{"formula": "TaWSSe3", "sg": "P3m1", "case": "neutral Ta vacancy (V(Ta)), 24-site supercell, all Δμ = 0 relative to the elemental phases", "xc": "optB88-vdW", "energy of formation [eV]": 3.5}